Computed values

## SiOCN glass (H atomic fraction 11%, model stoichiometry Si40O40N18C10H14), reaction Si-N + HCl → Si-Cl + H-N of one molecule with one Si-N bond, at one 1.69 Å bond picked for a low transition state, with the attacked Si bonded to 2 O and 2 N, and the leaving N to 1 H and 2 Si at angles of 117° and 135° to the bond
PBE0-D3(BJ) on r2SCAN+rVV10 geometries results
remark: the glass is a bond-switching model; the highest of 2 saddles; the attacked bond doesn't fully break; a higher saddle may lie on the way
calculated gamma-point energy gap of the simulation cell at the TS geometry: 6.00 eV

## amorphous Hf2Si2O5N2, reaction Hf-N + HF → Hf-F + H-N of one molecule with one Hf-N bond, at one 2.12 Å bond picked for a low product, with the attacked Hf bonded to 3 N and 3 O, and the leaving N to 2 Si and 1 Hf at angles of 121° and 123° to the bond
PBE0-D3(BJ) on r2SCAN+rVV10 geometries results
remark: a learned potential made the glass
calculated E_g(Γ) before the molecule arrives: 4.85 eV

## amorphous HfAl2O5 network, reaction Al-O + H2O → Al-OH + H-O of one molecule with one Al-O bond, at one 1.77 Å bond picked as typical, with the attacked Al bonded to 4 O, and the leaving O to 2 Al and 1 Hf at angles of 113° and 142° to the bond
PBE0-D3(BJ) on r2SCAN+rVV10 geometries results
remark: a learned potential made the glass
calculated E_g(Γ) before the molecule arrives: 6.57 eV
calculated Γ-point band gap of the supercell in the pre-reaction complex: 6.60 eV

## amorphous Al3O3N network, reaction Al-N + H2O → Al-OH + H-N of one molecule with one Al-N bond, at one 1.88 Å bond picked for a low product, with the attacked Al bonded to 4 O and 1 N, and the leaving N to 4 Al at angles of 89°, 109° and 110° to the bond
PBE0-D3(BJ) on r2SCAN+rVV10 geometries results
remark: a learned potential made the glass; the molecule splits at another bond first; the attacked bond doesn't fully break
calculated supercell band gap at Γ in the product state: 5.58 eV

## amorphous TiSi2O6 network, reaction Ti-O + H2O → Ti-OH + H-O of one molecule with one Ti-O bond, at one 1.75 Å bond picked for a low transition state, with the attacked Ti bonded to 4 O, and the leaving O to 2 Ti at an angle of 99° to the bond
PBE0-D3(BJ) on r2SCAN+rVV10 geometries results
remark: a learned potential made the glass
calculated E_g(Γ) before the molecule arrives: 5.79 eV
calculated Γ-point band gap of the supercell in the pre-reaction complex: 5.95 eV

## SiBCN glass (H atomic fraction 8%, model stoichiometry Si28B24N54C8H10), reaction Si-C + NH3 → Si-NH2 + H-C of one molecule with one Si-C bond, at one 1.81 Å bond picked as typical, with the attacked Si bonded to 2 N and 2 C, and the leaving C to 2 B and 2 Si at angles of 81°, 104° and 132° to the bond
r2SCAN+rVV10 results
remark: the glass is a bond-switching model; this glass's gap and easiest reactions may be those of defects
calculated E_g(Γ) before the molecule arrives: 2.74 eV
calculated Γ-point band gap of the supercell in the pre-reaction complex: 2.72 eV

## amorphous Zn2SiO4 network, reaction Si-O + H2O → Si-OH + H-O of one molecule with one Si-O bond, at one 1.65 Å bond picked as typical, with the attacked Si bonded to 4 O, and the leaving O to 1 Si and 2 Zn at angles of 117° and 134° to the bond
r2SCAN+rVV10 results
remark: a learned potential made the glass; the highest of 2 saddles
calculated gamma-point energy gap of the simulation cell at the TS geometry: 2.60 eV

## amorphous hydrogenated silicon with 10 at.% hydrogen content (simulated as H12Si108), reaction Si-Si + H2O → Si-OH + H-Si of one molecule with one Si-Si bond, at one 2.35 Å bond picked as typical, with the attacked Si bonded to 4 Si, and the leaving Si to 4 Si at angles of 98°, 100° and 102° to the bond
PBE0-D3(BJ) on r2SCAN+rVV10 geometries results
remark: a learned potential made the glass
calculated E_g(Γ) before the molecule arrives: 2.23 eV
calculated Γ-point band gap of the supercell in the pre-reaction complex: 2.13 eV
calculated supercell band gap at Γ in the product state: 2.28 eV

## hydrogenated amorphous silicon carbide (a-SiC:H, 42 at.% H, Si40C44H60 cell), reaction Si-H + HF → Si-F + H2 of one molecule with one Si-H bond, at one 1.5 Å bond picked for a low product, with the attacked Si bonded to 1 H and 3 C, and the leaving H to 1 Si
PBE0-D3(BJ) on r2SCAN+rVV10 geometries results
remark: the glass is a bond-switching model
calculated E_g(Γ) before the molecule arrives: 4.32 eV
calculated Γ-point band gap of the supercell in the pre-reaction complex: 4.32 eV
calculated gamma-point energy gap of the simulation cell at the TS geometry: 4.35 eV
calculated supercell band gap at Γ in the product state: 4.34 eV

## Si27C18O45H54 model of porous organosilicate glass (SiCOH) with two methyls for every three silicon atoms, reaction Si-O + H2O → Si-OH + H-O of one molecule with one Si-O bond, at one 1.63 Å bond picked for a low product, with the attacked Si bonded to 3 O and 1 C, and the leaving O to 2 Si at an angle of 160° to the bond
PBE0-D3(BJ) on r2SCAN+rVV10 geometries results
remark: the glass is a bond-switching model
calculated E_g(Γ) before the molecule arrives: 7.82 eV
calculated Γ-point band gap of the supercell in the pre-reaction complex: 7.84 eV
calculated gamma-point energy gap of the simulation cell at the TS geometry: 7.29 eV
calculated supercell band gap at Γ in the product state: 7.78 eV

## amorphous organosilicate dielectric (SiCOH) with a CH2 bridge fraction of 0.25 (model composition Si32C16O48H32), reaction Si-C + H2 → Si-H + H-C of one molecule with one Si-C bond, at one 1.86 Å bond picked for a low transition state, with the attacked Si bonded to 1 O and 3 C, and the leaving C to 2 H and 2 Si at angles of 99°, 107° and 132° to the bond
PBE0-D3(BJ) on r2SCAN+rVV10 geometries results
remark: the glass is a bond-switching model
calculated E_g(Γ) before the molecule arrives: 7.17 eV
calculated Γ-point band gap of the supercell in the pre-reaction complex: 7.22 eV
calculated gamma-point energy gap of the simulation cell at the TS geometry: 6.12 eV
calculated supercell band gap at Γ in the product state: 7.24 eV

## a-SiCN:H with 39 at.% H (modeled as Si36N22C28H54), reaction Si-CH3 + H2 → Si-H + CH4 of one molecule with one Si-CH3 bond, at one 1.87 Å bond picked as typical, with the attacked Si bonded to 1 H and 3 C, and the leaving C to 3 H and 1 Si at angles of 105°, 113° and 114° to the bond
PBE0-D3(BJ) on r2SCAN+rVV10 geometries results
remark: the glass is a bond-switching model
calculated E_g(Γ) before the molecule arrives: 5.46 eV
calculated Γ-point band gap of the supercell in the pre-reaction complex: 5.49 eV
calculated gamma-point energy gap of the simulation cell at the TS geometry: 5.45 eV
calculated supercell band gap at Γ in the product state: 5.46 eV

## amorphous phosphosilicate with a 1:8 phosphorus-to-silicon atom ratio (represented by Si32P4O74), reaction P=O + H2O → P(OH)-OH of one molecule with one P=O bond, at one 1.45 Å bond picked for a low transition state and for a low product, with the attacked P bonded to 4 O, and the double bond's O to 1 P
PBE0-D3(BJ) on r2SCAN+rVV10 geometries results
remark: the glass is a bond-switching model
calculated E_g(Γ) before the molecule arrives: 7.79 eV
calculated Γ-point band gap of the supercell in the pre-reaction complex: 7.75 eV
calculated gamma-point energy gap of the simulation cell at the TS geometry: 7.39 eV
calculated supercell band gap at Γ in the product state: 7.50 eV

## a-SiCN:H with 21 at.% H (modeled as Si46N32C26H28), reaction Si-N + HF → Si-F + H-N of one molecule with one Si-N bond, at one 1.79 Å bond picked as typical, with the attacked Si bonded to 3 N and 1 C, and the leaving N to 3 Si at angles of 116° and 120° to the bond
r2SCAN+rVV10 results
remark: the glass is a bond-switching model; this glass's gap and easiest reactions may be those of defects
calculated E_g(Γ) before the molecule arrives: 3.15 eV
calculated Γ-point band gap of the supercell in the pre-reaction complex: 3.13 eV

## amorphous InGaZnO4 network, reaction Zn-O + H2O → Zn-OH + H-O of one molecule with one Zn-O bond, at one 1.98 Å bond picked as typical, with the attacked Zn bonded to 4 O, and the leaving O to 3 Zn and 1 In at angles of 86°, 109° and 114° to the bond
PBE0-D3(BJ) on r2SCAN+rVV10 geometries results
remark: a learned potential made the glass
calculated E_g(Γ) before the molecule arrives: 3.24 eV

## amorphous Ta2O5, reaction Ta-O + H2 → Ta-H + H-O of one molecule with one Ta-O bond, at one 2.02 Å bond picked as typical, with the attacked Ta bonded to 6 O, and the leaving O to 2 Ta at an angle of 167° to the bond
PBE0-D3(BJ) on r2SCAN+rVV10 geometries results
remark: a learned potential made the glass
calculated E_g(Γ) before the molecule arrives: 5.48 eV
calculated Γ-point band gap of the supercell in the pre-reaction complex: 5.47 eV